Simulation summary

formula & space group & theory & average electron effective mass [mₑ] \\
\hline
orthorhombic Cd₄SrSe₂S₃ & Immm, orthorhombic & DFT-r2SCAN & 0.36 \\